First-principles data

HISS+SOC gives trigonal W2CuCoP4 in P-3m1 a calculated band gap of 0.00 eV.

revM11 gives rhombohedral Zn3Cd3MgSe7 in R3m (remark: doubtful: the k-mesh, or the interpolation on it, may be too coarse) a calculated band gap of 10.24 eV.